Simulation summary

Calculations on Ta4C2N [No. 166] with r2SCAN meta-GGA yield a ħω_p of 4.85 eV, a r.m.s. Fermi speed of 6.21 ×10⁵ m/s, a ρ0λ product of 13.6 ×10⁻¹⁶ Ω m², a lowest free-carrier plasma energy of 3.16 eV, a largest intraband plasma frequency of 5.51 eV and a ρλ product along the best axis of 10.7 ×10⁻¹⁶ Ω m².
With r2SCAN meta-GGA, we obtain for La3Au3Zn8 [No. 12] a ħω_p of 3.40 eV, a r.m.s. Fermi speed of 4.18 ×10⁵ m/s, a ρ0λ product of 19.6 ×10⁻¹⁶ Ω m², a lowest free-carrier plasma energy of 2.53 eV, a largest intraband plasma frequency of 4.14 eV and a ρλ product along the best axis of 14.1 ×10⁻¹⁶ Ω m².
With r²SCAN+rVV10, we obtain for V2WSe6 [No. 12] a ħω_p of 1.14 eV, a r.m.s. Fermi speed of 2.05 ×10⁵ m/s, a ρ0λ product of 84.1 ×10⁻¹⁶ Ω m², a lowest free-carrier plasma energy of 0.37 eV, a largest intraband plasma frequency of 1.56 eV and a ρλ product along the best axis of 47.0 ×10⁻¹⁶ Ω m².
With r2SCAN meta-GGA, we obtain for Ca3La3Au4 [No. 38] a ħω_p of 2.17 eV, a r.m.s. Fermi speed of 2.34 ×10⁵ m/s, a ρ0λ product of 27.2 ×10⁻¹⁶ Ω m², a lowest free-carrier plasma energy of 1.92 eV, a largest intraband plasma frequency of 2.44 eV and a ρλ product along the best axis of 23.6 ×10⁻¹⁶ Ω m².
With r2SCAN meta-GGA, we obtain for LaPtAuSi2 [No. 129] a ħω_p of 4.89 eV, a r.m.s. Fermi speed of 7.61 ×10⁵ m/s, a ρ0λ product of 16.3 ×10⁻¹⁶ Ω m², a lowest free-carrier plasma energy of 2.96 eV, a largest intraband plasma frequency of 5.61 eV and a ρλ product along the best axis of 12.5 ×10⁻¹⁶ Ω m².
Calculations on Sc6SbSe5 [C2/m] with r2SCAN meta-GGA yield a ħω_p of 4.01 eV, a r.m.s. Fermi speed of 4.87 ×10⁵ m/s, a ρ0λ product of 15.7 ×10⁻¹⁶ Ω m², a lowest free-carrier plasma energy of 3.57 eV, a largest intraband plasma frequency of 4.21 eV and a ρλ product along the best axis of 14.6 ×10⁻¹⁶ Ω m².
Calculations on YPtSi [No. 187] with r2SCAN meta-GGA yield a ħω_p of 5.32 eV, a r.m.s. Fermi speed of 5.68 ×10⁵ m/s, a ρ0λ product of 10.7 ×10⁻¹⁶ Ω m², a lowest free-carrier plasma energy of 4.52 eV, a largest intraband plasma frequency of 5.68 eV and a ρλ product along the best axis of 10.4 ×10⁻¹⁶ Ω m².
Calculations on Rh2Ga9 [No. 14] with r2SCAN meta-GGA yield a ħω_p of 3.31 eV, a r.m.s. Fermi speed of 5.50 ×10⁵ m/s, a ρ0λ product of 26.8 ×10⁻¹⁶ Ω m², a lowest free-carrier plasma energy of 2.60 eV, a largest intraband plasma frequency of 3.90 eV and a ρλ product along the best axis of 20.8 ×10⁻¹⁶ Ω m².
With r2SCAN meta-GGA, we obtain for Ti3Rh4Zn [No. 123] a ħω_p of 3.95 eV, a r.m.s. Fermi speed of 3.18 ×10⁵ m/s, a ρ0λ product of 10.5 ×10⁻¹⁶ Ω m², a lowest free-carrier plasma energy of 2.43 eV, a largest intraband plasma frequency of 4.53 eV and a ρλ product along the best axis of 8.13 ×10⁻¹⁶ Ω m².
With r²SCAN+U, we obtain for Bi3NiMn2O9 [No. 15] a ħω_p of 1.15 eV, a r.m.s. Fermi speed of 2.80 ×10⁵ m/s, a ρ0λ product of 111 ×10⁻¹⁶ Ω m², a lowest free-carrier plasma energy of 0.31 eV, a largest intraband plasma frequency of 1.66 eV and a ρλ product along the best axis of 55.7 ×10⁻¹⁶ Ω m².
Calculations on Zr4FeSi [P4/mcc] with r2SCAN meta-GGA yield a ħω_p of 2.43 eV, a r.m.s. Fermi speed of 2.82 ×10⁵ m/s, a ρ0λ product of 26.8 ×10⁻¹⁶ Ω m², a lowest free-carrier plasma energy of 1.90 eV, a largest intraband plasma frequency of 3.24 eV and a ρλ product along the best axis of 17.1 ×10⁻¹⁶ Ω m².
Calculations on FeGeO [Amm2] with r2SCAN meta-GGA yield a ħω_p of 4.16 eV, a r.m.s. Fermi speed of 5.81 ×10⁵ m/s, a ρ0λ product of 21.6 ×10⁻¹⁶ Ω m², a lowest free-carrier plasma energy of 1.02 eV, a largest intraband plasma frequency of 5.74 eV and a ρλ product along the best axis of 12.7 ×10⁻¹⁶ Ω m².
Calculations on Nb3SiS6 [No. 182] with r2SCAN meta-GGA yield a ħω_p of 2.63 eV, a r.m.s. Fermi speed of 4.20 ×10⁵ m/s, a ρ0λ product of 31.6 ×10⁻¹⁶ Ω m², a lowest free-carrier plasma energy of 2.05 eV, a largest intraband plasma frequency of 2.88 eV and a ρλ product along the best axis of 25.7 ×10⁻¹⁶ Ω m².
Calculations on Ag3SiSe4 [Pmn21] with r²SCAN+rVV10 yield a ħω_p of 1.49 eV, a r.m.s. Fermi speed of 1.84 ×10⁵ m/s, a ρ0λ product of 43.0 ×10⁻¹⁶ Ω m², a lowest free-carrier plasma energy of 0.87 eV, a largest intraband plasma frequency of 1.96 eV and a ρλ product along the best axis of 25.3 ×10⁻¹⁶ Ω m².
Calculations on CrPd6Te [No. 123] with r2SCAN meta-GGA yield a ħω_p of 2.60 eV, a r.m.s. Fermi speed of 2.01 ×10⁵ m/s, a ρ0λ product of 17.2 ×10⁻¹⁶ Ω m², a lowest free-carrier plasma energy of 2.51 eV, a largest intraband plasma frequency of 2.64 eV and a ρλ product along the best axis of 16.7 ×10⁻¹⁶ Ω m².
With r2SCAN meta-GGA, we obtain for Th4P3S [No. 166] a ħω_p of 4.87 eV, a r.m.s. Fermi speed of 6.52 ×10⁵ m/s, a ρ0λ product of 14.6 ×10⁻¹⁶ Ω m², a lowest free-carrier plasma energy of 4.85 eV, a largest intraband plasma frequency of 4.92 eV and a ρλ product along the best axis of 14.6 ×10⁻¹⁶ Ω m².